Computed values

We ran r²SCAN+SOC on ordered Sn0.125Si0.875C (space group R3m) (remark: doubtful: it includes the strain energy of another functional's geometry) and found that its formation energy is -0.14 eV per atom.
When CaTiPt2Sn (space group I-4m2) is calculated with DFT-PBEsol, the density of states within about 0.2 eV of the Fermi level is 0.747 states/eV per atom, the shear modulus (Hill average) is 27.78 GPa, the Young's modulus (Hill average) is 77.33 GPa, the elastic constant C11 is 132.9 GPa, the elastic constant C12 is 99.80 GPa and the elastic constant C13 is 108.4 GPa.
When Sc2S (space group P-3m1) (+3.6% axial strain in the [1-100] direction) is calculated with DFT-PBEsol (remark: without LO-TO splitting), the highest zone-center phonon frequency is 347 cm⁻¹.
When LaLuCu2O2Te2 (space group P4mm) is calculated with SevenNet-0 (machine-learned potential), the formation energy is -1.87 eV per atom.
We ran DFT-r2SCAN on Pt3In2Te2 (space group R-3m) and found that its density is 11.78 g/cm³, its mean distance to the nearest neighbour is 2.747 Å, its lattice constant a is 5.733 Å, its lattice constant c is 15.90 Å and its mean distance from the Pt site to its 10 nearest neighbours is 2.874 Å.
We ran DFT-PBEsol on Cs3Rb3H3BrCl2 (space group Cm) and found that its bulk modulus is 12 GPa.
We ran DFT-HSE06 on Be2CdSSe2 (space group Cmc21) (lattice fixed to that of Be2ZnSSe2) and found that its mean distance to the nearest neighbour is 2.167 Å and its mean distance from the Cd site to its 4 nearest neighbours is 2.536 Å.
We ran DFT (LDA) on CaSnTi2O6 (space group Amm2) and found that its volume is 12.1 Å³ per atom.
When tin carbide (space group P42/mnm) (+1% strain along [001], no Poisson relaxation) is calculated with r²SCAN+D3(BJ)-ATM (remark: without LO-TO splitting), the highest zone-center phonon frequency is 691 cm⁻¹.
We ran rigid-ion Morse (force field) on strontium orthostannate (space group Cmce) (ε_biax = -2% in the (100) plane) (remark: doubtful) and found that its energy relative to the unstrained cell is 8.500 meV/atom and its mean in-plane stress, positive in tension is -4.698 GPa.
We ran PET-OMat-S (machine-learned potential) on L12-ordered Au3Cu (under +1.2% shear between [110] and [001]) and found that its energy relative to the unstrained cell is 0.239 meV/atom and its shear stress is 0.386 GPa.
When ordered Mg0.5Cd0.5Cu2O3 (space group Pmm2) is calculated with DFT (LDA), the density of states within about 0.4 eV of the Fermi level is 0.341 states/eV per atom.